First-principles data

Calculations on rhombohedral CaZn3O4 (#160) (uniaxial strain ∥ [11-20]: -1.2%) with DFT-r2SCAN yield a calculated band gap of 1.45 eV.
Calculations on tetragonal Cd2ZnTe3 (#119) with PW91 yield a calculated band gap of 0.66 eV.